DFT results

With HSE06, we obtain for a chromium-for-gallium substitution (Cr_Ga) in GaN (charge -1, spin 2, about C3v symmetry, nucleus: N with 3 Ga at 1.89 to 1.91 Å and 1 Cr at 2.10 Å, 2.1 Å from the atom with the most spin, mean of 3 alike) a nitrogen-14 hyperfine interaction tensor eigenvalue closest to zero of 0.04 MHz, a ¹⁴N principal hyperfine coupling constant (middle by magnitude) of 0.31 MHz, a largest-magnitude principal value of the ¹⁴N hyperfine tensor of -0.81 MHz and a core-polarization correction to the ¹⁴N Fermi-contact hyperfine coupling of -0.05 MHz.